Na7NbP4 (Pmn21) by DFT-r2SCAN -> Bader volume averaged over Na sites 10.3 Å3, Bader volume averaged over Nb sites 16.5 Å3, Bader volume averaged over P sites 44.4 Å3
Rb2SeI2Cl4 (I4/m) by r2SCAN + SOC -> r2SCAN-calculated gap including spin-orbit effects 1.45 eV
K2Er4Cu4S9 (C2/m) by r2SCAN shifted to the HSE06 gap -> zero-frequency electronic refractive index 2.47, ε∞ 6.08, refractive index at 589 nm 2.65, Δn(λ → ∞) 0.106, birefringence Δn at 589 nm 0.153, E_onset (direct absorption, α = 1/μm) 2.94 eV
CdSb2S3Br2 (C2/m) by r2SCAN+rVV10 -> electron effective mass along b 0.16 m₀, effective electron mass along a* 1.2 m₀, electron effective mass along the c axis 4.0 m₀